First-principles data

## cubic diamond (carbon), interstitial fluorine atom, neutral, 1 unpaired electron, 1e20 defects/cm³
PBEsol (partly with r2SCAN force constants) + T-matrix and Boltzmann transport results
remark: the same calculation in r2SCAN missed its lab check; leaves out scattering by the defect's spin or reorientation; from a small supercell, whose images affect the defect strongly; rough, as an atom is too loosely held to be harmonic
phonon thermal conductivity degradation (T = 300 K): 64 %
thermal resistivity increment ΔW (300 K): 0.77 m K/kW

## the Σ13 (510)[001] symmetric tilt grain boundary in bcc Nb
RPBE results
remark: not checked against measurements
work of separation per unit area: 3.29 J m⁻²